Computed values

Formula & Symmetry & Case & Theory & Remark & Result \\
\hline
Pt4NiCu4 & - & (001) film, about 7 Å thick (on the ordered crystal's own axes), with Li for the outermost Cu & WC & - & electronic density of states near the Fermi level (within about 0.2 eV) 0.911 states/eV per atom \\
NiAu2Zn3 & P4/mmm & (101) surface, 8.6 Å film & LDA & - & electronic density of states near the Fermi level (within about 0.2 eV) 0.323 states/eV per atom \\
Pd₃Te & - & (110)-oriented film, ~14 Å thick, outermost Pd replaced by Zr & HSEsol & doubtful: the cells may differ in a second way, such as a distortion that only some of them made, so their differences needn't come from the stated change & electronic density of states near the Fermi level (within about 0.2 eV) 0.373 states/eV per atom \\
TaW₆ (100) surface & I4/mmm & thickness t = 6.3 Å & r2SCAN & - & electronic density of states near the Fermi level (within about 0.2 eV) 0.825 states/eV per atom \\
Pd5Ni & R32 & (10-10) surface, 4.0 Å film & r2SCAN & - & electronic density of states near the Fermi level (within about 0.2 eV) 0.921 states/eV per atom; electron spin polarization in an energy window around EF -58.10 %; largest on-site spin moment 1.315 Bohr magnetons \\
Hf₂Te₃ (112̄0) surface & R3̄ & thickness t = 10.3 Å & HSE06 & - & electronic density of states near the Fermi level (within about 0.2 eV) 0.309 states/eV per atom \\
YScCu & - & (110)-oriented film, around 12 Å in thickness, indices relative to the ordered structure's axes, outermost Cu exchanged for Ag & BLYP & - & electronic density of states near the Fermi level (within about 0.2 eV) 1.333 states/eV per atom \\
Ti3Pd2 & P4/mmm & (110) surface, 4.0 Å film & r2SCAN & - & electronic density of states near the Fermi level (within about 0.2 eV) 1.062 states/eV per atom; electron spin polarization in an energy window around EF 32.49 %; largest on-site spin moment 1.049 Bohr magnetons \\
Ga₂Sn₂Bi & P4/mbm & - & HSE06 & - & electronic density of states near the Fermi level (within about 0.2 eV) 0.420 states/eV per atom \\
YPd2Sn & P63/mmc & - & HSE06 & - & electronic density of states near the Fermi level (within about 0.2 eV) 0.389 states/eV per atom \\
RhPt₂Al₃ (110) surface & P4/mmm & thickness t = 4.1 Å & HSE06 & - & electronic density of states near the Fermi level (within about 0.2 eV) 0.424 states/eV per atom \\
NiS₂ (100) surface & Pnnm & thickness t = 9.0 Å & r2SCAN+rVV10 & - & electronic density of states near the Fermi level (within about 0.2 eV) 0.749 states/eV per atom \\